1. InGaZnO4 in the amorphous phase, O atom (bonded to 2 Ga and 1 Zn; 3.70 Å from the defect) at interstitial H (charge -1; as a hydroxyl; nearest metals Ga at 2.5 Å, Ga at 2.7 Å, In at 2.8 Å, Ga at 3.2 Å and Zn at 3.2 Å): HSE06 on r2SCAN geometries (remark: such values missed their lab check; a learned potential made the glass; it may ionize in a larger cell; metals trap two of the electrons, and in HSE06 such forms are almost never as stable as charge +1; includes a lasting rearrangement of the glass) ¹⁷O QCC (C_Q) 4.40 MHz